- Sn3InNb12 in Pmmm, orthorhombic: r2SCAN nearest neighbours (Nb–Nb) 2.64 Å, nearest neighbours (Nb–Sn) 2.96 Å, nearest neighbours (Nb–In) 2.97 Å